DFT results

mu-Nb6Co7 in R-3m, #166 by PBEsol (remark: the magnetic order is undecided) -> maximum local magnetic moment 0.68 Bohr magnetons, saturation magnetisation μ_0M_s 0.08 T, absolute spin polarisation at the Fermi level 21 %, energy advantage of parallel spin alignment over the best alternative arrangement 0.0 meV per magnetic atom